Calculated properties

PBEsol on HSE06 bands with spin–orbit coupling gives zinc-blende CdS (space group F-43m) (+1% uniaxial strain along [001]) an electron mobility averaged over all directions at 300 K of 413.7 cm²/(V s), an electron mobility along the stress direction at 300 K of 415.4 cm²/(V s), an average electron mobility perpendicular to the stress at 300 K of 412.8 cm²/(V s), a p-type carrier mobility at 300 K (orientational average) of 31.06 cm²/(V s), a hole mobility parallel to the applied stress at 300 K of 29.33 cm²/(V s) and an average hole mobility perpendicular to the stress at 300 K of 31.93 cm²/(V s). Experiment gives unstrained CdS (hexagonal, P63mc) a hole mobility of 50 cm²/(V s) (300 K, highest reported). Experiment gives unstrained CdS (sphalerite, F-43m) an electron mobility of 20 cm²/(V s).
PBEsol on HSE06 bands with spin–orbit coupling gives zinc oxide (ZnO) (space group F-43m, No. 216) (under biaxial strain of +0.8% in the (110) plane) an electron mobility averaged over all directions at 300 K of 410.0 cm²/(V s), an average electron mobility μ_e parallel to the strain plane at 300 K of 415.0 cm²/(V s) and an out-of-plane electron mobility at 300 K under in-plane strain of 399.8 cm²/(V s). As measured, unstrained ZnO (zincite, P63mc) has an electron mobility of 200 cm²/(V s) (lattice mobility).
PBEsol on HSE06 bands with spin–orbit coupling predicts that ordered Li₃As₀.₅P₀.₅ (space group P-6m2, No. 187) has an electron mobility averaged over all directions at 300 K of 237.2 cm²/(V s), an ab-plane electron mobility μ_e at T = 300 K of 214.5 cm²/(V s), an electron mobility along the c axis at 300 K of 282.6 cm²/(V s), a p-type carrier mobility at 300 K (orientational average) of 63.31 cm²/(V s), a hole drift mobility μ_p (⊥ c, T = 300 K) of 84.55 cm²/(V s) and a hole drift mobility μ_p (∥ c, T = 300 K) of 20.83 cm²/(V s).
PBEsol on HSE06 bands with spin–orbit coupling gives ordered Si₀.₅Ge₀.₅ (space group P-6m2, No. 187) (external pressure of 6 GPa) an electron mobility averaged over all directions at 300 K of 405.4 cm²/(V s), an ab-plane electron mobility μ_e at T = 300 K of 548.0 cm²/(V s), an electron mobility along the c axis at 300 K of 120.3 cm²/(V s) and a hole drift mobility μ_p (∥ c, T = 300 K) of 2814 cm²/(V s).